First-principles data

Crystal, System, Method, Remark, b(¹⁸³W) (hyperfine tensor with A∥ = a + 2b) [MHz]
m-hafnium dioxide, "W_{Hf}-V_{O}, charge 0, spin 1, on the O site with 4 Hf at a mean 2.20 Å, about C1 symmetry, nucleus: W with 6 O at 2.06 to 2.19 Å, part of the defect and with the most spin", r2SCAN on HSE06 geometries, "transition-metal guests' couplings missed their lab check; the orbital term is left out, and may be large; the isotropic part lacks core polarization; in a test radical the isotropic part was over 25% off the all-electron value", 7.22
alpha-gallium(III) nitride, "W_{Ga} defect, charge +1, spin 1, about C3v symmetry, nucleus: W with 4 N at 1.98 to 2.03 Å, part of the defect and with the most spin", DD-PBE0 on HSE06 geometries, "transition-metal guests' couplings missed their lab check; the orbital term is left out, and may be large; the isotropic part lacks core polarization", 5.21